DFT results

| Formula | Space group | Theory | Li2Bi2ZrO4Se2–Ag2Bi2ZrO4Se2 mixing energy (I4/mmm endmembers as reference) [meV per atom] |
|---|---|---|---|
| LiAgBi2ZrO4Se2 | I-4m2 | MACE-MPA-0 (machine-learned potential) | -3.237 |